Compound & System & Theory & Remark & Result \\
\hline
aminated m-HfO$_2$(001) with 3.8 bridging NH$_2$/nm² and 3.8 bridging OH/nm² & reaction O-H* + Hf(NMe2)4 → O-Hf(NMe2)3* + HNMe2 (Hf(NMe2)4 = tetrakis(dimethylamido)hafnium), 1.06 nm² surface unit cell & HSE06-D3(BJ)//r²SCAN+rVV10 & not checked against measurements; the slab has a lower form & reaction energy from the separated reactants to the adsorbed products -1.53 eV; reaction energy from the separated reactants to the separated products -1.39 eV; ΔE, separated reactants → separated products, annealed surface -2.19 eV; gaseous product desorption energy 0.14 eV \\
clean Mo(110) & AlCl3 adsorbed on a full inhibitor layer of aniline (bound by aniline → C6H6N* + ½ H2; 2.6 per nm²), less one molecule per cell,, 1.54 nm² surface unit cell & optB88-vdW//r²SCAN+rVV10 & not checked against measurements & adsorption energy for molecular (undissociated) adsorption, negative if favourable -3.07 eV \\
clean Pt(111) & reaction C6H15O3Si* + H2O → Si(nPr)(OMe)3 + OH* at a full inhibitor layer of trimethoxy(propyl)silane (bound by Si(nPr)(OMe)3 → SiC6H15O3* + ½ H2; 1.8 per nm²), 1.67 nm² surface unit cell & rev-vdW-DF2//r²SCAN+rVV10 & r2SCAN+rVV10 missed its lab check on layers' densities and losses & activation energy E$_a$ referenced to the adsorbed state 1.61 eV; transition-state energy referenced to the reactants at infinite separation 1.14 eV; reaction energy from the separated reactants to the adsorbed products 0.31 eV; reaction energy from the separated reactants to the separated products 1.39 eV; gaseous product desorption energy 1.08 eV \\
amorphous SiO$_2$ with 4.1 OH/nm² & reaction O-H* + Ta(NtBu)(NMe2)3 → O-Ta(NtBu)(NMe2)2* + HNMe2 (Ta(NtBu)(NMe2)3 = (tert-butylimido)tris(dimethylamido)tantalum) at a full inhibitor layer of (dimethylamino)trimethylsilane (bound by SiMe3(NMe2) + H* → SiC3H9* + C2H7N; 2.8 per nm²), less one molecule per cell,, 1.45 nm² supercell, gas pressure 10 Pa & transition-state theory on optB88-vdW//r²SCAN+rVV10 & not checked against measurements; includes a rearrangement of the surface; one patch of a glass that a learned potential made; the slab has a lower form; with estimated vibrations & log10(net TOF / s⁻¹) at 150 °C, without competing reactions 4.1; log10(net TOF / s⁻¹) at 250 °C, without competing reactions 4.1; log10(net TOF / s⁻¹) at 350 °C, without competing reactions 3.8 \\
clean W(110) & reaction [C3H2N2]H* + Hf(NMe2)4 → [C3H2N2]Hf(NMe2)3* + HNMe2 (Hf(NMe2)4 = tetrakis(dimethylamido)hafnium) at a full inhibitor layer of imidazole (bound by imidazole → C3H3N2* + ½ H2; 6.1 per nm²), less one molecule per cell,, 1.48 nm² surface unit cell & r²SCAN+rVV10 & not checked against measurements & transition-state energy referenced to the reactants at infinite separation 0.10 eV; activation energy E$_a$ referenced to the adsorbed state 1.30 eV; reaction energy from the separated reactants to the adsorbed products -0.33 eV; reaction energy from the separated reactants to the separated products -0.43 eV \\
clean Ru(10-10) & reaction Hf(NMe2)4 → Hf(NMe2)3* + NMe2* (Hf(NMe2)4 = tetrakis(dimethylamido)hafnium), 0.92 nm² surface unit cell & optB88-vdW//r²SCAN+rVV10 & not checked against measurements; its electronic state is in doubt; r2SCAN+rVV10's magnetism here may be an artefact & reaction energy from the separated reactants to the adsorbed products, with the surface annealed -4.02 eV \\
bare cubic TaN(100), distorted & reaction Ru(EtCp)(dmpd) → C14H19Ru* + H* (by C-H scission, with the H going to the surface's N; Ru(EtCp)(dmpd) = (2,4-dimethylpentadienyl)(ethylcyclopentadienyl)ruthenium), 1.54 nm² cell & optB88-vdW//r²SCAN+rVV10 & r2SCAN+rVV10 missed its lab check on barriers; a higher saddle may lie on the way; a structure isn't fully relaxed; crowded by its periodic images; its electronic state is in doubt; the adsorbed molecule has a nearly broken bond; the ideal slab's distortion is peculiar to this cell & activation energy E$_a$ referenced to the adsorbed state 1.80 eV \\
bare TiN(100) slab & reaction Mo(CO)6 → Mo(CO)5* + CO* at a full inhibitor layer of 2,2,6,6-tetramethyl-3,5-heptanedione (enol) (bound by Hthd → C11H19O2* + ½ H2; 1.7 per nm²), 1.78 nm² surface unit cell & r²SCAN+rVV10 & an unconfirmed saddle & q$_{Bader}$ of the reacting Mo atom at the transition state 1.44 e; q$_{Bader}$ of the reacting C atom at the transition state 0.67 e \\
clean Cu(111) & reaction Mn(iPr-amd)2 → Mn(iPr-amd)* + iPr-amd* (Mn(iPr-amd)2 = bis(N,N'-diisopropylacetamidinato)manganese), 1.48 nm² supercell, gas pressure 10 Pa & transition-state theory on rev-vdW-DF2//r²SCAN+rVV10 & this method missed its lab check on sticking probabilities; from a constrained structure, not a true saddle; with estimated vibrations & log10 of the reverse rate constant in s⁻¹ at 250 °C 9.7 \\
clean CoSi$_2$(111) surface with Si-Co-Si trilayer termination & MoO2Cl2 adsorbed on a full inhibitor layer of aniline (bound by aniline → C6H6N* + H*; 3.6 per nm²), 1.10 nm² supercell, gas pressure 10 Pa & transition-state theory on r²SCAN+rVV10 & not checked against measurements; with estimated vibrations & log₁₀ of the equilibrium fractional surface coverage of the undissociated molecule at 400 °C, reactions excluded -8.8 \\
β-Si$_3$N$_4$(0001) with Cl and NH coverages of 6.0 and 6.0 nm⁻² & tricarbonyl(2,3-dimethylbutadiene)ruthenium adsorbed, 1.50 nm² surface unit cell & ωB97M-V//r²SCAN+rVV10 & not checked against measurements & adsorption energy for molecular (undissociated) adsorption, negative if favourable -0.53 eV \\
clean Ir(111) & reaction MoF6 → MoF5* + F*, 1.02 nm² supercell, gas pressure 10 Pa & transition-state theory on rev-vdW-DF2//r²SCAN+rVV10 & this method missed its lab check on sticking probabilities; a higher saddle may lie on the way; the adsorbed molecule has a nearly broken bond; the product can fall back, so it assumes a further step that takes 1 s; the product is barely a minimum; the saddle may be that of another motion & log10(net TOF / s⁻¹) at 150 °C, without competing reactions -11.6; log10(net TOF / s⁻¹) at 250 °C, without competing reactions -11.8; log10(net TOF / s⁻¹) at 350 °C, without competing reactions -11.9; log10(net TOF / s⁻¹) at 450 °C, without competing reactions -12.0 \\
bare Mo(110) versus hydroxylated monoclinic HfO2(-111), with 2.3 terminal OH and 2.3 bridging OH per nm² & initial uptake of Mo(CO)6 with no inhibitor, p$_{precursor}$ = 10 Pa & transition-state theory on rev-vdW-DF2//r²SCAN+rVV10 (no better than guessing on published processes) & this method missed its lab check on sticking probabilities; first steps on ideal surfaces, not a film's selectivity; the limits are for a further step that takes 1 s or no time; this approach missed its lab check on selectivity; uptake on Mo(110) may be too high & lower limit of log10 of the uptake rate on Mo(110) over that on crystalline HfO2 (150 °C) 6.2; lower limit of log10 of the uptake rate on Mo(110) over that on crystalline HfO2 (250 °C) 6.2; lower limit of log10 of the uptake rate on Mo(110) over that on crystalline HfO2 (350 °C) 6.1; upper limit of log10 of the uptake rate on Mo(110) over that on crystalline HfO2 (150 °C) 11.7; upper limit of log10 of the uptake rate on Mo(110) over that on crystalline HfO2 (250 °C) 11.5; upper limit of log10 of the uptake rate on Mo(110) over that on crystalline HfO2 (350 °C) 10.3 \\
amorphous TiO$_2$ with 4.1 OH/nm² & reaction O-H* + HfCl4 → O-HfCl3* + HCl at a full inhibitor layer of trimethoxy(propyl)silane (bound by Si(nPr)(OMe)3 + H* → SiC5H13O2* + CH4O; 2.0 per nm²), 1.46 nm² supercell, gas pressure 10 Pa & transition-state theory on HSE06-D3(BJ)//r²SCAN+rVV10 & not checked against measurements; from a constrained structure, not a true saddle; one patch of a glass that a learned potential made; the rate leaves out the wait in a deeper state, so may be far too fast; the top may be a constrained point on the way into the layer; with estimated vibrations & log10 of the reaction probability at 250 °C 0.0 \\
H/Si$_{0.5}$Ge$_{0.5}$(100)-(2×1) (two H per dimer, one on each atom) & MoO2Cl2 adsorbed, 1.22 nm² surface unit cell & r²SCAN+rVV10 & not checked against measurements; one random arrangement of the alloy & adsorption energy for molecular (undissociated) adsorption, negative if favourable -0.46 eV \\
F-terminated amorphous Al$_2$O$_3$ (7.2 F nm⁻²) & reaction F* + Hf(NEtMe)4 → NEtMe* + HfF(NEtMe)3 (Hf(NEtMe)4 = tetrakis(ethylmethylamido)hafnium), 2.22 nm² supercell, gas pressure 10 Pa & transition-state theory on r²SCAN+rVV10 & this method missed its lab check on sticking probabilities; a lower path may exist; includes a rearrangement of the surface; one patch of a glass that a learned potential made; the saddle may be that of another motion; the slab has a lower form; with estimated vibrations & log10(net TOF / s⁻¹) at 150 °C, without competing reactions -19.7; log10(net TOF / s⁻¹) at 250 °C, without competing reactions -13.5; log10(net TOF / s⁻¹) at 350 °C, without competing reactions -9.3; log10(net TOF / s⁻¹) at 450 °C, without competing reactions -6.6 \\
bare Co(0001) & H2 adsorbed on a full inhibitor layer of acetylacetone (enol) (bound by Hacac → C5H7O2* + ½ H2; 2.7 per nm²), 1.47 nm² cell & r²SCAN+rVV10 & - & nearest-neighbor distance from the molecule's H to surface O 2.68 Å; Q$_{Bader}$(adsorbate) 0.00 e \\
wurtzite CoO(0001) with 5.7 bridging OH per nm² (a model of cobalt's native oxide), carrying the product of O-H* + RuCpEt(CO)2 → O-RuEt(CO)2* + CpH & reaction RuEt(CO)2* + H2 → RuH(CO)2* + C2H6, 1.40 nm² surface unit cell & rev-vdW-DF2//r²SCAN+rVV10 & not checked against measurements; this method nearly closes the oxide's gap & reaction energy from the separated reactants to the adsorbed products -0.75 eV; reaction energy from the separated reactants to the separated products -0.53 eV; gaseous product desorption energy 0.22 eV \\
amorphous Ta$_2$O$_5$ with 4.7 OH/nm² & reaction O-H* + MoCl5 → O-MoCl4* + HCl at a full inhibitor layer of trimethoxy(propyl)silane (bound by Si(nPr)(OMe)3 + H* → SiC5H13O2* + CH4O; 1.6 per nm²), 1.27 nm² surface unit cell & r²SCAN+rVV10 & one patch of a glass that a learned potential made; the slab has a lower form & q$_{Bader}$ of the reacting O atom at the transition state -1.12 e; q$_{Bader}$ of the reacting H atom at the transition state 0.52 e; q$_{Bader}$ of the reacting Mo atom at the transition state 2.19 e; q$_{Bader}$ of the reacting Cl atom at the transition state -0.51 e \\
H/Ge(100)-(2×1) at one H per dimer atom & reaction aniline → NHPh* + H* (by N-H scission), 1.28 nm² supercell, gas pressure 10 Pa & transition-state theory on optB88-vdW//r²SCAN+rVV10 & r2SCAN+rVV10 missed its lab check on sticking probabilities; the product can fall back, so it assumes a further step that takes 1 s & log10(net TOF / s⁻¹) at 150 °C, without competing reactions -12.2; log10(net TOF / s⁻¹) at 250 °C, without competing reactions -12.5; log10(net TOF / s⁻¹) at 350 °C, without competing reactions -12.7; log10(net TOF / s⁻¹) at 450 °C, without competing reactions -12.7 \\
Si(100)-(2×1), with one H on each dimer atom, carrying the product of Si-H* + RuCp2 → Si-Ru(C5H5)* + CpH & H2 adsorbed, 1.18 nm² surface unit cell & r²SCAN+rVV10 & not checked against measurements & adsorption energy for molecular (undissociated) adsorption, negative if favourable -0.03 eV \\